Computed values

crystal  space group  theory  CBM effective mass [m_e]
AgSrAsO$_{4}$  Cmcm, orthorhombic  optB88-vdW  0.34